[r2SCAN ΔSCF on r2SCAN+rVV10 geometries] hydroxylated wz-ZnO(0001) (5.6 μ-OH nm⁻²), surface Zn atom (bonded to 4 O; 1.3 Å below the adsorbate-free surface's top heavy atom; one of 2 alike) beside intact adsorbed SiH2Cl2, adsorbed at an areal density of 0.92/nm² (remark: its lab check passed, but had no case like this; the slab has an unscreened polarization field; the slab's own field lowers the top's lines by roughly 0.2 eV against the substrate's; at best metastable, as a reacted form is lower; a bond of the surface opens): core-level Zn 2p3/2 binding-energy shift (relative to the substrate's own line) = 0.37 eV, initial-state part of the Zn 2p3/2 shift (relative to the substrate's own line) = 0.16 eV